HSE run on Au2Ga2Sb(0001) slab (space group No. 194), 6.4 Å film finished: density of states within about 0.2 eV of the Fermi energy = 0.322 states/eV per atom